At the HSE06 level, a carbon-on-oxygen substitution (C_{O}) in monoclinic HfZrO4 in Pc (polar o-phase, (001) planes stacked Hf/Zr/Hf/Zr, q = +3, spin state S = 1/2, O site with a first shell of 2 Hf + 2 Zr at d_avg = 2.19 Å, local symmetry ~C1) shows a total spin population on the C atoms of 0.56 electrons, a total spin population on the Hf atoms of 0.09 electrons, a total spin population on the O atoms of 0.26 electrons and a total spin population on the Zr atoms of 0.09 electrons.